DFT results

* atomic H adsorbed on α-cristobalite SiO2(101) with 4.9 Si-H per nm², coverage of 0.61 nm⁻²: rev-vdW-DF2//r2SCAN+rVV10 (remark: not checked against measurements; at best metastable, as a reacted form is lower in r2SCAN+rVV10) E_slab+ads − E_slab − E_ads,free -0.07 eV, E_ad referenced to 0.5 H2 2.36 eV